Q: What does r2SCAN meta-GGA give for Au1 Ba2 Ge3 In4 in P-4m2?
A: The E<sub>form</sub> is -0.45 eV/atom.

Q: What does r2SCAN meta-GGA give for Cu5 Y2 Zn12 in R-3m?
A: The E<sub>form</sub> is -0.28 eV/atom.

Q: What does r2SCAN+U give for La9Ni5O19 in Fmm2?
A: The E<sub>form</sub> is -2.90 eV/atom.

Task: estimate the r2SCAN meta-GGA result for O6 Os1 Ra2 Sr1 in I4/m.
Answer: E<sub>form</sub> -2.40 eV/atom